DFT results

Calculations on orthorhombic ClH in No. 62 (pressure: 1.5 GPa) with SCAN yield a me* of 0.48 m₀.